- Ge(100)-(2×1):H with one H per dimer Ge atom, recoil ejection of Ge from the surface, out-of-plane outward kick to Ge, surface bonds 4 Ge-Ge, 2.72 Å below the highest atom, 1.28 nm² cell, T 0 K: r2SCAN molecular dynamics (remark: this method missed its lab check on differences between elements' cohesive energies; it probably has to squeeze past another atom; from the kinematics of one elastic head-on hit from behind, so not a sputtering threshold) minimum He ion energy needed to transfer the threshold recoil energy 53.9 eV, minimum Ne ion energy needed to transfer the threshold recoil energy 15.7 eV, minimum Ar ion energy needed to transfer the threshold recoil energy 11.7 eV, minimum Kr ion energy needed to transfer the threshold recoil energy 10.7 eV, minimum Xe ion energy needed to transfer the threshold recoil energy 11.6 eV, lowest primary electron energy able to impart the threshold recoil 278 keV